Calculated properties

Sc2ZrCu4Ge4 in Immm
functional: DFT (r2SCAN)
nearest neighbours (Cu–Ge): 2.39 Å
nearest neighbours (Zr–Ge): 2.82 Å
nearest neighbours (Sc–Ge): 2.87 Å

Co4Ir5 in I4/mmm
functional: DFT (r2SCAN)
nearest neighbours (Co–Co): 2.59 Å
nearest neighbours (Co–Ir): 2.61 Å

LiUI4Cl2 in C2
functional: r2SCAN+rVV10
nearest neighbours (Li–Cl): 2.40 Å
nearest neighbours (U–Cl): 2.56 Å
nearest neighbours (Li–I): 2.80 Å
nearest neighbours (U–I): 2.88 Å

Mg5AgGa4 in P4/mmm
functional: DFT (r2SCAN)
nearest neighbours (Mg–Ag): 2.87 Å
nearest neighbours (Mg–Ga): 2.89 Å

C7H15NO3 in P21
functional: r2SCAN+rVV10
nearest neighbours (H–O): 0.99 Å
nearest neighbours (C–H): 1.08 Å
nearest neighbours (C–O): 1.25 Å
nearest neighbours (C–N): 1.49 Å

Sc20O19 in I4/m
functional: DFT (r2SCAN)
nearest neighbours (Sc–O): 2.18 Å

Hf6MnAu2 in Pmc21
functional: DFT (r2SCAN)
nearest neighbours (Hf–Mn): 2.52 Å
nearest neighbours (Hf–Au): 2.87 Å

MnRuRh4 in P4/mmm
functional: DFT (r2SCAN)
nearest neighbours (Mn–Rh): 2.63 Å
nearest neighbours (Ru–Rh): 2.66 Å

La2Y in Immm
functional: DFT (r2SCAN)
nearest neighbours (La–Y): 3.57 Å

Ca4Al3Si in Pmm2
functional: DFT (r2SCAN)
nearest neighbours (Al–Si): 2.57 Å
nearest neighbours (Al–Al): 2.61 Å
nearest neighbours (Ca–Al): 3.20 Å
nearest neighbours (Ca–Si): 3.21 Å

CsScVBr6 in P312
functional: r2SCAN+U+rVV10
nearest neighbours (Sc–Br): 2.65 Å
nearest neighbours (V–Br): 2.65 Å
nearest neighbours (Cs–Br): 3.56 Å

Tl2SeBr6 in I4/m
functional: r2SCAN+rVV10
nearest neighbours (Se–Br): 2.57 Å
nearest neighbours (Tl–Br): 3.43 Å